compound  symmetry  case  expt.  functional  remark  calculated VBM–CBM gap [eV]
rhombohedral potassium metaniobate  R3m  +1% biaxial strain in the (10-10) plane, other dimensions held  -  vdW-DF  -  2.52
AlNbO4  F-43m  on the lattice of AlVO4  -  r²SCAN-L  -  5.31
Mo₂RhNi  I4/mmm  -  -  PBEsol  -  0.00
Pd3Al  P63/mmc  -  -  SCAN  -  0.00
Sr₂Si₂AsP₃  C2  -  -  HSE06  -  1.88
Hf₂ScN  P6₃/mmc  +2.4% uniaxial strain along [11-20], other dimensions held  -  HSE06  -  0.00
SnGe7Si4  P1  +1.6% biaxial strain in the (001) plane, other dimensions held  -  HSE06  -  0.63
MgNiCuZn  F-43m  at 7.5 GPa  -  HSE06  -  0.00
WC-type ZrSe  -  -  -  HISS  -  0.00
Ge2Si  Imma  -  -  LAK  -  0.96
Li₂Ga₂Se₃Te  C2  +2% biaxial strain in the (010) plane  -  HSE06  -  2.88
ordered Mg₀.₈Zn₀.₂O  Immm  -  -  HSE06  -  5.17
CsRbLi4F6  Cmmm  -  -  HSE06  -  9.16
tricalcium dinitride  P3̄m1  -1.2% biaxial strain in the (10-10) plane  unstrained Ca3N2 (α, anti-bixbyite, Ia-3): band gap 1.55 eV  TPSSh  -  2.37
PtRh3  Pm-3m  -  -  PBEsol+DMFT  -  0.00
ScSbO₄  Cmmm  -3% biaxial strain in the (010) plane  -  r²SCAN0  -  5.24
MgPtPd2  P4/mmm  +1% biaxial strain in the (001) plane  -  HSE06  -  0.00
dilanthanum trisulfide  P3̄m1  -  La2S3 (phase not stated): band gap 2.8 eV  HSE06  -  3.16
AuAgZnIn  F4̄3m  -  -  HSE06  -  0.00
ordered W₀.₅Mo₀.₅  Cmmm  -  -  LDA  -  0.00
In₂AlP₂Sb  Cm  on the lattice of In2AlP2As  -  AK13  -  1.59
Cs₂GeP₂  Ibam  -  -  HSEsol+SOC  -  1.88
ordered Cd₀.₅Zn₀.₅Te  Cm  -  -  DD-PBE0  -  1.57
Mg3MnO4  Pm-3m  -  -  PBEsol+DMFT  -  3.50
Y₃PdNiCuAl₃  P6̄  -  -  HSE06  -  0.00
V₂MoO₈  Cmm2  -2.25% uniaxial strain along [010]  -  HSE12  -  2.77
PdNi₂Zn₃  P4/mmm  -  -  AM05  -  0.00
rubidium bisulfide  R3m  -  -  TPSS  -  3.51
Sn₃Pb₃Si₂  P3m1  -0.5% biaxial strain in the (0001) plane  -  HSE06  -  0.00
TiSi3C4  P3m1  -  -  HSE06  -  1.68
Heusler TaRu2Al  Fm-3m  -  -  HSE06  doubtful  0.41
Pb₂GeSiO₈  C2/m  on the lattice of Sn2GeSiO8  -  B3PW91  doubtful: a control may not isolate what it is meant to, or may not be quite as described  2.73